First-principles data

Calculations on monoclinic C6H10F6N2Si (P2/c) with rVV10 (remark: doubtful) yield a directionally averaged hole effective mass (harmonic mean) of 5.772 m0.

Calculations on BaTi2SnO6 (P4/mmm) with DFT-r2SCAN (remark: doubtful) yield a directionally averaged hole effective mass (harmonic mean) of 1.478 m0.